Calculated properties

compound  symmetry  system  method  surface energy per unit area [J/m^2]
(11-2) BaPdTl surface  C2/m  -  r2SCAN  0.53
(102) ThOsSi3 surface  I4mm  -  r2SCAN  1.81
PtSiS  P213  (100) surface  r2SCAN  1.26
PtGe2  Pnnm  (011) surface  PBE  0.89
(001) ScNb4 surface  P4/nmm  -  PBE  0.83
(001) Ti2TaNb surface  Immm  -  r2SCAN+rVV10  2.28
(103) Pt2HgIn surface  I4/mmm  -  PBE  0.51
(100) NiCu2Zn surface  P4/mmm  no spin  PBE  1.64